Crystal & System & Method & Remark & Result \\
\hline
amorphous (SnO₂)₀.₅₁(ZnO)₀.₄₉ & - & r²SCAN+rVV10 & a learned potential made the glass & phonon heat capacity Cv(100 K) in the harmonic approximation 0.184 J/g·K; phonon heat capacity Cv(150 K) in the harmonic approximation 0.268 J/g·K; phonon heat capacity Cv(200 K) in the harmonic approximation 0.333 J/g·K; phonon heat capacity Cv(250 K) in the harmonic approximation 0.381 J/g·K; phonon heat capacity Cv(300 K) in the harmonic approximation 0.415 J/g·K; phonon heat capacity Cv(400 K) in the harmonic approximation 0.459 J/g·K \\
amorphous (TiO₂)₀.₅₁(MgO)₀.₄₉ & - & r²SCAN+rVV10 & a learned potential made the glass; this method failed its lab check; its conductivities tend to be low & thermal conductivity (Allen-Feldman, 100 K) 0.584 W/mK; thermal conductivity (Allen-Feldman, 150 K) 0.879 W/mK; thermal conductivity (Allen-Feldman, 200 K) 1.09 W/mK; thermal conductivity (Allen-Feldman, 250 K) 1.24 W/mK; thermal conductivity (Allen-Feldman, 400 K) 1.47 W/mK; thermal conductivity (Allen-Feldman, 500 K) 1.54 W/mK \\
amorphous (Ta₂O₅)₀.₂₆₅(TiO₂)₀.₄₂₆(Nb₂O₅)₀.₂₀₆(TeO₂)₀.₁₀₃ & - & r²SCAN & a learned potential made the glass & zero-frequency dielectric constant 22.761 \\
amorphous Ge₃₂Sb₂₇Te₂₄Se₁₇ (at.%) & - & r²SCAN with HSE06's shift & a learned potential made the glass & refractive index (1550 nm) 4.734 \\
amorphous N₅₇.₁₄Si₄₂.₈₆ & As_N, site-averaged, EF at the VBM, relative to black As and molecular N₂ & r²SCAN & the same calculation in HSE06 failed its lab check in oxides; a learned potential made the glass; a lower structure may be missing & formation energy in charge state +1 4.48 eV; formation energy in charge state 0 4.46 eV; formation energy in charge state -1 6.92 eV \\
amorphous Ge₁₇As₂₈Se₅₅ (at.%) & - & r²SCAN+rVV10 & a learned potential made the glass; this method failed its lab check; its conductivities tend to be low & thermal conductivity (Allen-Feldman, 100 K) 0.129 W/mK; thermal conductivity (Allen-Feldman, 150 K) 0.137 W/mK; thermal conductivity (Allen-Feldman, 200 K) 0.141 W/mK; thermal conductivity (Allen-Feldman, 250 K) 0.143 W/mK; thermal conductivity (Allen-Feldman, 400 K) 0.145 W/mK; thermal conductivity (Allen-Feldman, 500 K) 0.145 W/mK \\
amorphous Fe₈₀P₂₀ (at.%) & - & r²SCAN & a learned potential made the glass; this method failed its lab check & κ_lat at T = 300 K 0.87 W/mK \\
amorphous (In₂O₃)₀.₄₀₅(Ga₂O₃)₀.₃₁₉(ZnO)₀.₂₇₆ & - & r²SCAN+rVV10 & a learned potential made the glass; this method failed its lab check; its conductivities tend to be low & Allen-Feldman thermal conductivity at 300 K 0.775 W/mK; thermal diffusivity at 300 K 0.306 mm²/s \\
amorphous SnO₂–ZnO (76 mol% SnO₂, 24 mol% ZnO) & - & r²SCAN+rVV10 & a learned potential made the glass & average Z*(O) -2.08 e; average Z*(Sn) 4.11 e; average Z*(Zn) 2.26 e \\
amorphous (HfO₂)₀.₅₆₄(MgO)₀.₄₁(La₂O₃)₀.₀₂₆ & - & r²SCAN+rVV10 & a learned potential made the glass & phonon heat capacity Cv(500 K) in the harmonic approximation 0.410 J/g·K; phonon heat capacity Cv(600 K) in the harmonic approximation 0.424 J/g·K \\
amorphous Ge₂₈Sb₂₇Te₃₉Se₆ (at.%) & - & r²SCAN+rVV10 & a learned potential made the glass & phonon heat capacity Cv(500 K) in the harmonic approximation 0.229 J/g·K; phonon heat capacity Cv(600 K) in the harmonic approximation 0.230 J/g·K \\
amorphous (Ga₂O₃)₀.₃₃₃(SnO₂)₀.₃₀₇(ZnO)₀.₂₄(ZrO₂)₀.₁₂ & - & r²SCAN & a learned potential made the glass & zero-frequency dielectric constant 14.169 \\